DFT results

[PET-OMat-S (machine-learned potential)] MoCo5 (P-62m, hexagonal): lowest optical phonon at the zone centre (negative if imaginary) = 169.1 cm⁻¹